Compound & System & Method & Remark & Migration energy of the substitutional zirconium–copper vacancy complex along [-101] [eV] & Migration energy of the substitutional zirconium–copper vacancy complex along [1-21] [eV] \\
\hline
Zr diffusion along the coincidence interface of Cu(111) with C-terminated 3C-SiC(-1-1-1) & 13:9 lattice match, 13.9° rotation, strains of -1.4% and -1.4% in SiC & r2SCAN & this method missed its lab check; an idealized interface & 1.55 & 1.55 \\